First-principles data

At the r2SCAN+U shifted to the HSE06 gap level, VO(H2PO4)2 (space group P4/ncc) shows a long-wavelength index of refraction of 1.67, a high-frequency dielectric constant ε∞ of 2.77, a refractive index at 589 nm of 1.68, a static electronic birefringence of 0.108, a birefringence (λ = 589 nm) of 0.119 and an Abbe number (νd) of 51.

According to r2SCAN meta-GGA, CoRh (space group Pmma) has a formation enthalpy of 0.01 eV atom⁻¹.

According to r2SCAN meta-GGA, R-phase Mg23Al30 has a N(EF) of 0.39 per eV per atom.

According to r2SCAN meta-GGA, Mg4In3Bi (space group Pmma) has a stiffness coefficient c11 of 60.3 GPa, a stiffness coefficient c12 of 37.5 GPa, a stiffness coefficient c13 of 40.2 GPa, a stiffness coefficient c22 of 55.8 GPa, a stiffness coefficient c23 of 37.2 GPa and a stiffness coefficient c33 of 58.4 GPa.

At the r2SCAN meta-GGA level, CoNi14Rh (space group Amm2) shows a Co 3d projected DOS at the Fermi level (states/eV per Co atom) of 0.98, a Ni 3d projected DOS at the Fermi level (states/eV per Ni atom) of 1.06 and a Rh 4d projected DOS at the Fermi level (states/eV per Rh atom) of 0.60.

According to r2SCAN meta-GGA, Ca2Cu2ThS5 (space group C2/m) has an average Bader volume per Ca atom of 14.1 Å3, an average Bader volume per Cu atom of 13.3 Å3, an average Bader volume per Th atom of 20.2 Å3 and an average Bader volume per S atom of 27.7 Å3.

At the r2SCAN meta-GGA level, LaAlGe (space group P63/mmc) shows an interband part of Im ε(ω) at a photon energy of 3 eV of 12 and an interband part of Im ε(ω) at a photon energy of 5 eV of 7.8.

According to r2SCAN meta-GGA, La3CuZn2 (space group Cmmm) has a bare plasma frequency ωpl of 3.71 eV, an rms band velocity at the Fermi level of 3.84 ×10⁵ m/s, a product of resistivity and mean free path of 16.4 ×10⁻¹⁶ Ω m², a minimum plasma energy ħω_p of 3.64 eV, an ωp,max of 3.77 eV and a ρλ product along the best axis of 15.6 ×10⁻¹⁶ Ω m².

According to r2SCAN+rVV10, Y3ZnS (space group Pnma) has a Vzz at the Zn nucleus of 3.73 ×10²¹ V/m², a η of the EFG at Zn of 0.69, an unsigned quadrupole coupling constant (QCC) of Zn of 11.0 MHz, a highest pure quadrupole resonance frequency of zinc of 3.07 MHz, a Vzz at the S nucleus of 0.79 ×10²¹ V/m² and a η of the EFG at S of 0.79.

According to r2SCAN meta-GGA, YNi4Zn8 (space group I4/mmm) has a CIE 1976 lightness of 80, an a* value of -1, a colour coordinate b* of 1 and a C* of 2.

According to r2SCAN meta-GGA, Pd8Ga (space group I4/mmm) has a Re(ε) at 633 nm of -11 and an imaginary relative permittivity (2nk) at 633 nm of 18.

At the r2SCAN meta-GGA level, Ca2Ag3Au4 (space group Fmmm) shows a volume-specific absorption cross-section σ_abs/V of a small sphere in H₂O (400–700 nm) of 32 μm²/μm³ and a volume-specific absorption cross-section σ_abs/V of a small sphere in H₂O (700–1350 nm) of 4.4 μm²/μm³.

At the r2SCAN+rVV10 level, MgSb2 (space group Immm) shows an average Bader volume per Mg atom of 7.7 Å3 and an average Bader volume per Sb atom of 34.9 Å3.

At the r2SCAN+rVV10 level, CaLa2Bi9 (space group P4/mmm) shows a stiffness coefficient c11 of 66.4 GPa, a stiffness coefficient c12 of 53.1 GPa, a stiffness coefficient c13 of 50.5 GPa, a stiffness coefficient c33 of 64.6 GPa, a stiffness coefficient c44 of 20.0 GPa and a stiffness coefficient c66 of 25.1 GPa.

At the r2SCAN meta-GGA level, Pd2Pt2Au3 (space group C2/m) shows an average Bader volume per Pd atom of 14.5 Å3, an average Bader volume per Pt atom of 16.7 Å3 and an average Bader volume per Au atom of 16.7 Å3.

According to HSE06 hybrid DFT, RbNaZnS2 (space group C2/c) has a theoretical band gap Eg of 3.52 eV.

At the r2SCAN meta-GGA level, Fr2MgZn3F12 (space group R-3m) shows a magnitude of the spin contribution to the zinc magnetic moment in the presence of SOC of 0.23 Bohr magnetons and a total spin moment (SOC included) of 1.99 μB per formula unit.

According to r2SCAN meta-GGA, TiNb5Sb2 (space group P-4m2) has a Re(ε) at 633 nm of 3.6 and an imaginary relative permittivity (2nk) at 633 nm of 27.

At the r2SCAN meta-GGA level, Fe3ZnAl4 (space group P4/mmm) shows a bulk modulus of 127 GPa.

According to r2SCAN meta-GGA, SrCoIn5 (space group P4/mmm) has an unsigned quadrupole coupling constant (QCC) of Co of 0.768 MHz and a highest pure quadrupole resonance frequency of cobalt of 0.164 MHz.

According to r2SCAN meta-GGA, CrPd2Pt (space group I-4m2) has a volume per atom of 14.7 Å³/atom.

At the r2SCAN meta-GGA level, Ca6Pb2NF (space group Fm-3m) shows a formation energy relative to the convex hull of 0.0 meV/atom, a cohesive energy per atom of 3.78 eV atom⁻¹, a density ρ of 4.81 g/cm^3 and a ΔEf with SOC of -1.409 eV atom⁻¹.

At the r2SCAN meta-GGA level, LaIrAuGa2 (space group P4/nmm) shows a gold 5d occupation number per atom of 9.6, an Au 5d-band center vs. EF (occupied states) of -4.91 eV, a gallium 4s occupation number per atom of 1.2, a Ga 4s-band center vs. EF (occupied states) of -6.72 eV, a gallium 4p occupation number per atom of 2.1 and a Ga 4p-band center vs. EF (occupied states) of -3.15 eV.

According to r2SCAN meta-GGA, Na3CuAs3 (space group C2/m) has an unscreened free-electron (Drude) plasma energy of 2.65 eV, an unscreened plasma energy (minimum over polarisation directions) of 1.96 eV, an energy of the lowest plasmon mode of 14.58 eV, an absorptance averaged over the solar spectrum in the opaque limit of 66 %, a luminous transmittance of a 10 nm thick film of 48 % and a width of the photon-energy range with hyperbolic dispersion of 0.18 eV.

At the r2SCAN+rVV10 level, AgPd3Cl8 (space group C2/m) shows a formation energy relative to the convex hull of 56 meV/atom, a cohesive energy per atom of 2.89 eV atom⁻¹ and a density ρ of 4.23 g/cm^3.

At the HSE06 hybrid DFT level, Ra2TeF2 (space group I4/mmm) shows a theoretical min. direct gap of 3.39 eV, a bandgap calculated with spin–orbit coupling (SOC) of 3.06 eV and a theoretical min. direct gap (incl. SOC) of 3.06 eV.

At the r2SCAN meta-GGA level, TiPt6Ga (space group P4/mmm) shows a shear modulus of elasticity of 90.7 GPa, a modulus of elasticity in tension of 242 GPa, a Poisson's coefficient ν of 0.34, a density ρ of 17.8 g/cm^3, an incompressibility K of 246 GPa and a universal elastic anisotropy (AU) of 0.17.

According to r2SCAN meta-GGA, Ti9InGa2 (space group P4/mmm) has an average Bader volume per Ti atom of 14.3 Å3, an average Bader volume per In atom of 26.6 Å3 and an average Bader volume per Ga atom of 23.2 Å3.

According to r2SCAN meta-GGA, Ce5Ru3Al2 (space group R3) has a dNN(Ce–Ru) of 2.41 Å and a dNN(Ru–Al) of 2.55 Å.

According to r2SCAN meta-GGA, ScAu4Zn6 (space group P-6m2) has an electronic density of states N(EF) with SO coupling of 0.40 per eV per atom.

According to r2SCAN+rVV10, C20H22CuO4 (space group P-1) has an oxygen 2p occupation number per atom of 4.7 and a normalized first moment of the occupied O 2p projected density of states about the VBM of -4.13 eV.

At the r2SCAN + spin-orbit coupling level, NaAgZnF4 (space group Imma) shows an energy separation of the spin-split valence bands of 0.00 meV, a spin-splitting parameter α of the valence band of 0.00 eV Å, a conduction-band spin splitting of 0.00 meV and a conduction-band spin-splitting coefficient α of 0.00 eV Å.